Within HSE, sulfur replacing oxygen in monoclinic HfO2 (on the O site with 3 Hf neighbours at a mean 2.08 Å, net spin 0 μB at charge +8 and 1 μB at charge +7) (remark: it has rearranged away from the named sites; the same atoms are lower as another defect; one charge is never the lowest (negative U); an unsure charge correction; the carrier changes its orbital on the way; one vibration describes it poorly; from an extrapolated curve; such barriers missed their lab check, and real ones can be far lower) is found to have an electron capture barrier E_b (classical, CCD, initial charge state q = +8) of 0.01 eV.
Within r²SCAN, an interstitial nitrogen atom in diamond cubic Si (net spin 0 μB at charge +1 and 1 μB at charge 0) (remark: the carrier changes its orbital on the way; such barriers missed their lab check, and real ones can be far lower) is found to have a hole capture barrier E_b (classical, CCD, initial charge state q = 0) of 0.03 eV and a hole capture barrier from Marcus theory (initial charge state 0) of 0.03 eV.
An interstitial carbon atom in β-Si3N4 (net spin 1 μB at charge -1 and 0 μB at charge -2, in a metastable form at charge -1) was studied in r²SCAN (remark: from an extrapolated curve; such barriers missed their lab check, and real ones can be far lower), where its hole capture barrier E_b (classical, CCD, initial charge state q = -2) equals 0.36 eV.
Within HISS, an interstitial gold atom in 4H-SiC (net spin 1 μB at charge +2 and 0 μB at charge +1, in a metastable form at charge +1) (remark: such barriers missed their lab check, and real ones can be far lower) is found to have a hole capture barrier E_b (classical, CCD, initial charge state q = +1) of 0.12 eV and a hole capture barrier from Marcus theory (initial charge state +1) of 0.10 eV.